First-principles data

With optB88-vdW, we obtain for monoclinic Nb₃Zr₂Hf₂N₇(001) (No. 12) (14.0 Å thick layer) (remark: doubtful: it includes the strain energy of another functional's geometry) a surface energy per unit area of 2.33 J/m^2.
With PBEsol, we obtain for monoclinic Mo₄As₃P (No. 6) a N(E) within ~0.4 eV of EF of 0.630 states/eV per atom, a GH of 99.09 GPa, an E_VRH of 254.7 GPa, a highest Γ-point phonon frequency of the simulation cell of 379.6 1/cm, a mixing energy relative to MoAs and MoP in the Pnma structure of 8.323 meV atom⁻¹ and a Poisson's ratio (Hill) of 0.285.
Calculations on rhombohedral HgBeS₂ (No. 160) with r2SCAN yield an enthalpy of formation of -0.59 eV atom⁻¹.
With r²SCAN+rVV10, we obtain for a Se_W⁰ center in hexagonal MoWSe₃Te (No. 187) (48-atom supercell, elemental reference states) an energy of formation of 4.69 eV.
Calculations on tetragonal Ni₄HfP₂(001) (No. 136) (3.5 Å thick layer) with HSE06 (remark: doubtful) yield a calculated direct gap Eg,dir of 0.315 eV.
With vdW-DF, we obtain for a V_B⁰ center in rhombohedral IrCa₂B (No. 160) (simulation box of 28 atoms) a N(E) within ~0.4 eV of EF of 0.564 states/eV per atom.
With PBEsol, we obtain for a Zr_La center (9-fold site) in orthorhombic Ga₃NiLa₄ (No. 25) (1 of 16 replaced) a substitution energy E_sub of 0.43 eV.
With r2SCAN, we obtain for monoclinic MoW₄Ta₂ (No. 8) an average volume per atom of 16.3 Å3/atom.